compound; space group; theory; result
TaTl2Br4Cl2; C2/m, #12; r²SCAN+rVV10; average electron effective mass 5.00 m₀
SmCsO2; P63/mmc, #194; DFT (r2SCAN); "mean Cs Bader volume 29.6 Å³; mean Sm Bader volume 16.2 Å³; mean O Bader volume 16.2 Å³"
Mo5Cu4O17; P-1, #2; DFT (r2SCAN); "bulk/shear modulus ratio 2.58; longitudinal elastic wave velocity (vl) 4.93 km/s; speed of sound (transverse waves) 2.49 km/s; average acoustic velocity 2.79 km/s; Debye temperature (ΘD) 363 K; minimum lattice thermal conductivity κ_min 1.1 W/m·K"
Sr2Pt4AuIn3; P-4m2; DFT (r2SCAN); "elastic tensor component C11 108 GPa; elastic tensor component C12 73.3 GPa; elastic tensor component C13 89.9 GPa; elastic tensor component C33 141 GPa; elastic tensor component C44 20.6 GPa; elastic tensor component C66 28.8 GPa"
huangite CaAl6S4O28H12; -; r²SCAN+rVV10; average electron effective mass 0.52 m₀
Bi2Sn3In2; Pnnm, #58; r²SCAN+rVV10; "In–Sn nearest-neighbor distance 3.05 Å; nearest-neighbour Sn–Sn distance 3.09 Å; Sn–Bi nearest-neighbor distance 3.16 Å"
MgY2Te4; C2/m, #12; r²SCAN+rVV10; "electron DOS mass mde 1.3 m₀; NC (300 K) 3.6e+19 cm⁻³; energy separation to the next conduction band 0.08 eV; hole mass 0.57 m₀; DOS effective mass m*_DOS (holes) 0.82 m₀; 300 K effective density of valence-band states NV 1.9e+19 cm⁻³"
LiNbO3; P4mm; DFT (r2SCAN); "valence-band hole effective mass within the ab plane 2.7 m₀; c-axis hole effective mass 1.0 m₀"